Computed values

crystal & system & theory & remark & result \\
\hline
HfO2(001) (monoclinic, fluorinated, bridging F: 7.6 nm⁻²) & surface O atom (bonded to 2 Hf, and to C of the adsorbate; 0.1 Å below the adsorbate-free surface's top heavy atom) beside reacted hexafluorobutadiene (split into C4F5 (on Hf and O) and F (on Hf)), coverage 0.95 per nm² & PBEsol ΔSCF on r2SCAN+rVV10 geometries & its lab check passed, but had no case like this; one of several forms of this termination; the surface is metastable, as it has a lower form; other products may be lower & O 1s BE (vs. E_vac of the adsorbate-free surface, one-point calibration to experiment) 538.27 eV; oxygen 1s core-electron binding energy shift (ΔCEBE) from the same level in the substrate 1.76 eV \\
hexagonal La2O3 with a bare (0001) surface & surface O atom (bonded to 3 La, and to Si of the adsorbate; 0.5 Å above the adsorbate-free surface's top heavy atom) beside reacted SiHMe3 (split into C3H9Si (on O) and H (on La)), coverage 0.83 per nm² & HSE06 ΔSCF on r2SCAN+rVV10 geometries & its lab check passed, but had no case like this; other products may be lower; a little less sure, as it converged slowly & O 1s BE (vs. E_vac of the adsorbate-free surface, one-point calibration to experiment) 535.11 eV \\
Si0.5Ge0.5(100)-(2×1), with one Cl on each dimer atom & O atom (bonded to O, and to Si of the surface; O-O 1.51 Å, O-surface Si 1.66 Å) of intact adsorbed O2, coverage 0.82 per nm² & PBEsol ΔSCF on r2SCAN+rVV10 geometries & one random arrangement of the alloy; at best metastable, as a reacted form is lower; a bond of the surface opens; less sure, as electrons probably drifted into a level that the hole pulls down & O 1s BE (vs. E_vac of the adsorbate-free surface, one-point calibration to experiment) 537.58 eV \\
GaN(10-10) (clean surface) & O atom (bonded to H and C, and to Ga of the surface) of intact adsorbed MeOH, coverage 1.01 per nm² & PBEsol ΔSCF on r2SCAN+rVV10 geometries & its lab check passed, but had no case like this; at best metastable, as a reacted form is lower & O 1s BE (vs. E_vac of the adsorbate-free surface, one-point calibration to experiment) 539.45 eV \\
hydroxylated monoclinic ZrO2(-111), with 4.5 bridging OH per nm² & surface O atom (bonded to Zr, and to S of the adsorbate; accepting an H bond from Cl; 0.4 Å above the adsorbate-free surface's top heavy atom) beside reacted SOCl2 (split into OS (on O and Zr), HCl (with H from the slab, on Zr) and Cl (on Zr)), coverage 0.75 per nm² & HSE06 ΔSCF on r2SCAN+rVV10 geometries & its lab check passed, but had no case like this; other products may be lower & O 1s BE (vs. E_vac of the adsorbate-free surface, one-point calibration to experiment) 536.66 eV; oxygen 1s core-electron binding energy shift (ΔCEBE) from the same level in the substrate 2.02 eV \\
amorphous InGaZnO4 surface at a coverage of 6.9 OH per nm² & surface O atom (bonded to Zn and Ga, and to Si of the adsorbate; 0.5 Å below the adsorbate-free surface's top heavy atom) beside intact adsorbed SiH2(NHtBu)2, coverage 0.43 per nm² & PBEsol ΔSCF on r2SCAN+rVV10 geometries & its lab check passed, but had no case like this; one small patch, and a learned potential made the glass; the surface is metastable, as it has a lower form; a bond of the surface opens & O 1s BE (vs. E_vac of the adsorbate-free surface, one-point calibration to experiment) 535.54 eV; oxygen 1s core-electron binding energy shift (ΔCEBE) from the same level in the substrate 0.90 eV \\
Cu(111) (clean surface) & O atom (bonded to C; O-C 1.16 Å; one of 3 alike) of intact adsorbed Ni(CO)4, coverage 1.14 per nm² & r2SCAN ΔSCF on r2SCAN+rVV10 geometries & its lab check passed, but had no case like this & binding energy of the O 1s photoemission line (zero at the Fermi level, calibrated using one measured line) 531.86 eV \\
anatase TiO2(001) hydroxylated to 4.7 terminal OH groups/nm² & surface O atom (bonded to Ti, and to Ga of the adsorbate; accepting an H bond from O; 0.1 Å below the adsorbate-free surface's top heavy atom) beside the adsorbed product of the step O-H* + GaMe3 → O-GaMe2* + CH4, coverage 0.78 per nm² & r2SCAN ΔSCF on r2SCAN+rVV10 geometries & its lab check passed, but had no case like this; the real surface's full reconstruction is left out; the product may have lower forms & O 1s BE (vs. E_vac of the adsorbate-free surface, one-point calibration to experiment) 535.50 eV; oxygen 1s core-electron binding energy shift (ΔCEBE) from the same level in the substrate -0.15 eV; O 1s CLS in the initial-state approximation, relative to the substrate peak -0.51 eV; screening component of the substrate-referenced oxygen 1s binding-energy shift 0.36 eV \\
a-HfO2 between two TiN(111) contacts (5.2 extra O/nm²) & O atom (bonded to 3 Hf at 2.02 to 2.17 Å; 3.8 Å into the amorphous HfO2 from the electrode's outer plane) in a stack & r2SCAN ΔSCF & atoms' shifts narrowly missed their lab check; one small model of the interface; the stack has a lower, rebuilt form; the oxide's binding energies are probably too high & O 1s CEBE (zero at EF, scale calibrated to one measured line) 531.60 eV \\
Al2O3 (amorphous, bare surface) & surface O atom (bonded to Al, and to C of the adsorbate; 0.6 Å above the adsorbate-free surface's top heavy atom) beside reacted CF2 (split into CF (on Al and O) and F (on Al)), coverage 0.90 per nm² & HSE06 ΔSCF on r2SCAN+rVV10 geometries & its lab check passed, but had no case like this; one small patch, and a learned potential made the glass; other products may be lower; less sure, as electrons probably drifted into a level that the hole pulls down & O 1s BE (vs. E_vac of the adsorbate-free surface, one-point calibration to experiment) 539.67 eV; oxygen 1s core-electron binding energy shift (ΔCEBE) from the same level in the substrate 2.85 eV \\
Ru(0001) (clean surface) & O atom (bonded to C and Hf, and to Ru of the surface; one of 3 alike) of intact adsorbed Hf(OtBu)4, coverage 0.63 per nm² & r2SCAN ΔSCF on r2SCAN+rVV10 geometries & its lab check passed, but had no case like this & binding energy of the O 1s photoemission line (zero at the Fermi level, calibrated using one measured line) 530.89 eV \\
hydroxylated wurtzite ZnO(10-10) (OH_t 3.0 nm⁻², OH_br 3.0 nm⁻², H2O 3.0 nm⁻²) & O atom (in C5H7O2; bonded to C, and to Zn of the surface; one of 2 alike) of reacted acetylacetone (enol) (split into C5H7O2 (on Zn) and H (on O)), coverage 0.75 per nm² & PBEsol ΔSCF on r2SCAN+rVV10 geometries & other products may be lower & O 1s BE (vs. E_vac of the adsorbate-free surface, one-point calibration to experiment) 535.97 eV; oxygen 1s core-electron binding energy shift (ΔCEBE) from the same level in the substrate 0.92 eV \\
α-cristobalite SiO2(101) with 4.9 single silanols per nm² & surface O atom (bonded to H and Si, and to Fe of the adsorbate; level with the adsorbate-free surface's top heavy atom) beside the adsorbed product of the step O-Fe(C5H5)* + H2O → O-Fe(OH)* + CpH (earlier: FeCp2 binds at O-H and loses Cp as CpH), coverage 0.61 per nm² & r2SCAN ΔSCF on r2SCAN+rVV10 geometries & its lab check passed, but had no case like this; the product may have lower forms; less sure, as electrons probably drifted into a level that the hole pulls down & O 1s BE (vs. E_vac of the adsorbate-free surface, one-point calibration to experiment) 539.40 eV; oxygen 1s core-electron binding energy shift (ΔCEBE) from the same level in the substrate 1.43 eV; screening component of the substrate-referenced oxygen 1s binding-energy shift 0.32 eV \\
monoclinic HfO2(010) between Mo(110) electrodes with 5.6 more O per nm² & O atom (bonded to 1 Hf at 2.10 Å and 3 Mo at 2.11 to 2.29 Å; 2.2 Å from the defect's centre; 1.5 Å into the monoclinic HfO2(010) from the electrode's outer plane) at an O vacancy (1.7 Å into the monoclinic HfO2(010) from the electrode's outer plane) in a stack & PBEsol ΔSCF on r2SCAN geometries & atoms' shifts narrowly missed their lab check; one small model of the interface; the oxide's binding energies are probably too high & O 1s CEBE (zero at EF, scale calibrated to one measured line) 531.03 eV \\
fluorinated (111) surface of cubic bixbyite Y2O3 with 3.1 bridging F atoms per nm² & surface O atom (bonded to 3 Y, and to Si of the adsorbate; 0.2 Å below the adsorbate-free surface's top heavy atom) beside reacted SiMe3Cl (split into C3H9Si (on O) and Cl (on Y)), coverage 0.52 per nm² & HSE06 ΔSCF on r2SCAN+rVV10 geometries & its lab check passed, but had no case like this; other products may be lower & O 1s BE (vs. E_vac of the adsorbate-free surface, one-point calibration to experiment) 535.90 eV; oxygen 1s core-electron binding energy shift (ΔCEBE) from the same level in the substrate 1.99 eV \\
Ir(111)-(2×2)-O (θ = 1/4, fcc sites) & surface O atom (bonded to Ir, and to Al of the adsorbate; 0.9 Å above the adsorbate-free surface's top heavy atom) beside reacted AlH3(NMe3) (split into C3H11AlN (on Ir and O) and H (on Ir)), coverage 0.98 per nm² & PBEsol ΔSCF on r2SCAN+rVV10 geometries & its lab check passed, but had no case like this; other products may be lower & binding energy of the O 1s photoemission line (zero at the Fermi level, calibrated using one measured line) 528.78 eV \\
p(2×2) asymmetric-dimer reconstruction of clean Ge(100) & O atom (in CO; bonded to C) of reacted W(CO)6 (split into C5O5W (on Ge) and CO (on Ge)), coverage 0.78 per nm² & PBEsol ΔSCF on r2SCAN+rVV10 geometries & its lab check passed, but had no case like this; other products may be lower; less sure, as electrons probably drifted into a level that the hole pulls down & O 1s BE (vs. E_vac of the adsorbate-free surface, one-point calibration to experiment) 538.07 eV \\
Si(100)-(2×1), with one OH and one H on each dimer, and every OH on the same side of the row & surface O atom (bonded to H and Si, and to Ti of the adsorbate; donating an H bond to O; level with the adsorbate-free surface's top heavy atom) beside intact adsorbed TiBr4, coverage 0.85 per nm² & PBEsol ΔSCF on r2SCAN+rVV10 geometries & its lab check passed, but had no case like this; the surface is metastable, as it has a lower form & O 1s BE (vs. E_vac of the adsorbate-free surface, one-point calibration to experiment) 536.97 eV \\
Co(0001) (clean surface) & O atom (bonded to C, and to 2 Co of the surface) of intact adsorbed tricarbonyl(1,3-cyclohexadiene)ruthenium, coverage 1.19 per nm² & r2SCAN ΔSCF on r2SCAN+rVV10 geometries & its lab check passed, but had no case like this & binding energy of the O 1s photoemission line (zero at the Fermi level, calibrated using one measured line) 531.52 eV \\
Si3N4(0001) (β phase, NH2: 6.0 nm⁻², NH: 6.0 nm⁻²) & O atom (in a molecule with no bond to the surface; bonded to C and Hf) of intact adsorbed Hf(MeCp)2Me(OMe), coverage 0.67 per nm² & r2SCAN ΔSCF on r2SCAN+rVV10 geometries & its lab check passed, but had no case like this & O 1s BE (vs. E_vac of the adsorbate-free surface, one-point calibration to experiment) 535.37 eV \\
W(110) with half a monolayer of O adsorbed at three-fold hollows in a (2×1) pattern & O atom (in CO; bonded to C) of reacted Mo(CO)6 (split into C5MoO5 (on O) and CO (on W)), coverage 0.88 per nm² & PBEsol ΔSCF on r2SCAN+rVV10 geometries & its lab check passed, but had no case like this; other products may be lower & binding energy of the O 1s photoemission line (zero at the Fermi level, calibrated using one measured line) 531.25 eV \\
AlN(0001), with NH2 on three in four of the top Al atoms and NH3 on the rest & O atom (in CO2; bonded to C, and to Al of the surface) of reacted CO2 (turned into CH2NO2 (with NH2 from the slab, on Al)), coverage 1.00 per nm² & HSE06 ΔSCF on r2SCAN+rVV10 geometries & its lab check passed, but had no case like this; the slab has an unscreened polarization field; the slab's own field lowers the top's lines by roughly 0.55 eV against the substrate's; other products may be lower & O 1s BE (vs. E_vac of the adsorbate-free surface, one-point calibration to experiment) 536.07 eV \\